Calculated properties

Ho2Lu4O9 (space group No. 8) by r²SCAN → theoretical density 9.89 g/cm3, energy above the convex hull of competing phases 36 meV atom⁻¹
BiSTe2 (space group No. 63) by optB86b-vdW → calculated electronic band gap 0.00 eV